Calculated properties

a-Al$_{2}$O$_{3}$ (7.2 OH/nm²), Cl atom (in Cl2Si; bonded to Si; one of 2 alike) of reacted SiCl2 (turned into Cl2HOSi (with OH from the slab, on Al)), coverage 0.90 per nm² / HSE06 ΔSCF on r2SCAN+rVV10 geometries (remark: its lab check passed, but had no case like this; one small patch, and a learned potential made the glass; the surface is metastable, as it has a lower form; other products may be lower) / E$_{B}$(Cl 2p3/2) (adsorbate-free surface E$_{vac}$ = 0, calibrated to one experimental line) 204.23 eV
clean (100)-oriented TiN surface, Cl atom (bonded to Ti of the surface; one of 2 alike) of reacted Cl2 (split into 2 × Cl (on Ti)), coverage 0.86 per nm² / PBEsol ΔSCF on r2SCAN+rVV10 geometries (remark: its lab check passed, but had no case like this; other products may be lower) / BE(Cl 2p3/2) relative to the Fermi edge with single-line experimental calibration 197.96 eV
adsorbate-free Rh (111) facet, Cl atom (in Cl5W; bonded to W, and to 2 Rh of the surface) of reacted WCl6 (split into Cl5W (on Rh) and Cl (on Rh)), coverage 1.01 per nm² / RPBE ΔSCF on r2SCAN+rVV10 geometries (remark: its lab check passed, but had no case like this; other products may be lower) / BE(Cl 2p3/2) relative to the Fermi edge with single-line experimental calibration 198.62 eV
bare CoSi2(111), ending in a Si-Co-Si trilayer, Cl atom (in Cl3Ti; bonded to Ti) of reacted TiCl4 (split into Cl3Ti (on Co and Si) and Cl (on Co and Si)), coverage 0.91 per nm² / r2SCAN ΔSCF on r2SCAN+rVV10 geometries (remark: its lab check passed, but had no case like this; other products may be lower) / BE(Cl 2p3/2) relative to the Fermi edge with single-line experimental calibration 197.73 eV